Computed values

ScCaCsF$_{6}$ [No. 174] by hybrid DFT (HSE06) → calculated smallest direct gap 8.196 eV, G$_{Hill}$ 24.23 GPa, polycrystalline Young's modulus (Hill) 65.25 GPa, elastic stiffness constant C$_{11}$ 78.40 GPa, elastic stiffness constant C$_{12}$ 53.14 GPa, elastic stiffness constant C$_{13}$ 62.19 GPa
TiMgSe$_{3}$ [No. 148], keeping the MgSiSe$_{3}$ lattice by N12-SX → calculated smallest direct gap 1.458 eV
Al$_{2}$BPAs$_{2}$ [No. 156], under biaxial strain of -0.5% in the (0001) plane by HSE12s → calculated smallest direct gap 1.126 eV
Cu2CdGeSe3Te [Cm], +1% uniaxial strain along [010], other dimensions held by hybrid DFT (HSE06) → calculated smallest direct gap 0.798 eV, total energy per atom referenced to zero strain 0.749 meV/atom, uniaxial stress (+ tensile, − compressive) 0.964 GPa
Al$_{2}$Cu$_{2}$SO$_{3}$ [No. 8] by optB86b-vdW → calculated smallest direct gap 0.381 eV
V$_{2}$Li$_{2}$MgBaO$_{8}$ [No. 147] by r2SCAN+D3(BJ)-ATM → calculated smallest direct gap 4.364 eV
Au$_{2}$KCsF$_{8}$ [No. 44] by HISS+SOC → calculated smallest direct gap 5.958 eV
ZnHfN2 [P3m1], at 10 GPa by AM05 → calculated smallest direct gap 2.870 eV
BiSb$_{3}$S$_{6}$ [No. 6] by rVV10 → calculated smallest direct gap 0.431 eV
ordered Mg$_{0.5}$Cd$_{0.5}$S [No. 166] by DD-PBE0 → calculated smallest direct gap 2.715 eV
ordered AlAs$_{0.4}$P$_{0.6}$ [No. 160] by hybrid DFT (HSE06) → calculated smallest direct gap 3.045 eV
cadmium peroxide [No. 205], keeping the MgO$_{2}$ lattice by hybrid DFT (HSE06) → calculated smallest direct gap 4.051 eV